When a substitutional Be impurity next to a substitutional Sn impurity in diamond (carbon) (charge 0, atom: Be with 6 C at 1.66 to 1.89 Å and 1 Sn at 2.06 Å, part of the defect) is calculated with PBEsol ΔSCF on r2SCAN geometries (remark: such values missed their lab check, which had only other elements; one k-point can split like atoms by about 0.3 eV), the core-level Be 1s binding-energy shift (relative to Be on C's site at charge -2) is 6.83 eV.
We ran HSE06 ΔSCF on r2SCAN geometries on a Be dopant on an In site next to a S dopant on a P site in zinc-blende indium monophosphide (F-43m) (charge 0, atom: Be with 3 P at 2.22 Å and 1 S at 2.36 Å, part of the defect) (remark: such values missed their lab check, which had only other elements; one k-point can split like atoms by about 0.3 eV) and found that its core-level Be 1s binding-energy shift (relative to Be on In's site at charge -1) is 0.79 eV.
We ran r2SCAN ΔSCF on a Be dopant on a Ga site next to a Ge dopant on a Ga site in hexagonal gallium mononitride (charge 0, atom: Be with 4 N at 1.79 to 1.93 Å, part of the defect) (remark: such values missed their lab check, which had only other elements) and found that its core-level Be 1s binding-energy shift (relative to Be on Ga's site at charge -1) is 0.52 eV.
When a F dopant on an O site next to a F dopant on an O site in wurtzite beryllium monoxide (charge -2, atom: Be with 2 O at 1.74 to 1.83 Å, 2 Be at 2.05 to 2.20 Å and 1 F at 2.12 Å, 1.2 Å from the defect) is calculated with PBEsol ΔSCF on r2SCAN geometries (remark: such values missed their lab check, which had only other elements), the core-level Be 1s binding-energy shift (relative to the perfect crystal) is -2.62 eV.